- SnMoS4 (P-6m2, no. 187): PBE+D3(BJ) (remark: doubtful: the gap is so narrow that the bands may be crossed or inverted) theoretical Eg 0.11 eV
- HfSnSe4 (P-3m1): HSEsol theoretical Eg 0.86 eV
- NiZnInBi (P3m1, no. 156), biaxially strained by +1% in the (0001) plane: SCAN theoretical Eg 0.00 eV
- In3Ga5Se8, sheet, +2% biaxial strain in its plane: DFT-PBE theoretical Eg 1.57 eV